Simulation summary

(100)-oriented ordered Sn$_{0.5}$Si$_{0.5}$O$_2$ surface [Pmn2$_1$, orthorhombic], film 6.0 angstroms in thickness | MACE-MPA-0 (machine-learned potential) | specific surface energy: 0.58 J/m^2
Cs$_2$SBr$_3$I$_3$ [R3m, rhombohedral] | SevenNet-l3i5+D3(BJ) (machine-learned potential) | bulk modulus K: 11 GPa